Calculated properties

Calculations on CO2(ads) on clean Ni(111) (coverage 1.20 per nm², intact) with rev-vdW-DF2 yield a minimum C-Ni distance between adsorbate C and surface Ni of 1.98 Å.
Calculations on SiC adsorbed on Al/Ni-terminated NiAl(110) with rev-vdW-DF2 yield a nearest surface Ni distance from adsorbate C of 1.90 Å, a nearest surface Al distance from adsorbate C of 2.14 Å, a nearest surface Ni distance from adsorbate Si of 2.38 Å, a nearest surface Al distance from adsorbate Si of 2.67 Å and a C–Si bond length in the adsorbate of 1.83 Å.